compound & case & theory & remark & result \\
\hline
C dangling bond (backed by three Si) near the interface of nitrided SiO2 on 4H-SiC(11-20) & 0.8 Å into the 4H-SiC from interface 1 & TASK & one site in one model; one charge is only metastable; the same calculation in HSE06 failed its lab check & +1/0 trap level above the valence band edge of 4H-SiC -0.56 eV \\
interstitial H near the interface of Al2O3 on 4H-SiC(0001) & 3.7 Å into the amorphous Al2O3 from interface 1, the Si face, (0001), of 4H-SiC against Al2O3, bonded to 1 O at charge +1, bonded to 2 Al at charge -1 & HSE & one site in one model; one charge is only metastable; its depth differs with its charge; this method missed its lab check & +1/0 trap level above the valence band edge of 4H-SiC 4.06 eV; E$_C$ − E(+1/0) for 4H-SiC -0.92 eV; Fermi level above the amorphous Al$_2$O$_3$ VBM at which charge states +1 and 0 have equal formation energy 6.01 eV; (+1/0) charge transition level below the CBM of amorphous Al$_2$O$_3$ -0.58 eV \\